PtGaGe (space group Pnma) | r2SCAN | theoretical band gap 0.00 eV
PbCdTeO6 (space group P312) | r2SCAN+rVV10 | theoretical band gap 1.20 eV
RhOF (space group P21/c), start: r²SCAN | GW (G₀W₀@r2SCAN) | theoretical band gap 1.42 eV
LuBiO4 (space group R-3m), no spin | r2SCAN+rVV10 | theoretical band gap 0.49 eV
spinel sodium wolframate | DD-r2SCANH with spin-orbit coupling | theoretical band gap 8.88 eV
Ba3MgSb2O9 (space group P63/mmc) | r2SCAN | theoretical band gap 3.80 eV
NaSmTe2 (space group R-3m) | HSE06 (remark: 4f levels left out) | theoretical band gap 1.73 eV
Na2ZnF4 (space group Pbca) | HSE06 | theoretical band gap 6.81 eV
Ba2P7I (space group P21/m) | r2SCAN+rVV10 | theoretical band gap 1.13 eV
LaNi (space group Pm-3m) | r2SCAN | theoretical band gap 0.00 eV; vs lab value: LaNi (Cmcm): band gap 0 eV (a metal, no gap)
ThRhSn (space group P-62m) | r2SCAN | theoretical band gap 0.00 eV
tin(IV) dichloride difluoride (space group I4/mmm) | HSE06 | theoretical band gap 3.75 eV